DFT results

threefold-coordinated Si atom bonded to two Si and one O, close to the HfSiO4/Si(001) interface, 0.7 Å into the Si from interface 1, the upper (001) face of Si against HfSiO4, total charge +1, reaction: Si-H + H on an anion → bare Si + H2
functional: HISS
remark: one path at one site in one model; the same calculation in HSE06 missed its lab check
transition-state energy relative to the isolated neutral dangling bond, gas-phase H2 and a hole at the Si valence-band maximum: -0.35 eV
final-state energy relative to the isolated neutral dangling bond, gas-phase H2 and a hole at the Si VBM: -0.46 eV